DFT results

r2SCAN+rVV10 predicts that the etch step (*N)2(*NH)SiCl + H2O(g) → (*N)2(*NH)Si(OH) + HCl(g) (H2O replacing Cl) on β-Si3N4(0001) (NH2: 6.0 nm⁻², NH: 6.0 nm⁻²) (A_cell = 1.50 nm²) (remark: the saddle may be that of another motion; so low a frequency is only rough) has a TS imag. freq. (lower limit) of 84 cm⁻¹.
r2SCAN+rVV10 predicts that the reaction Si-H* + SiH3(NMe2) → Si-SiH3* + HNMe2 (ligand exchange on a hydrogen-ended surface) on Si(100)-(2×1), with one H on each dimer atom (1.18 nm² cell) (remark: so low a frequency is only rough) has a lower bound on the imaginary barrier frequency ω‡ of 64 cm⁻¹.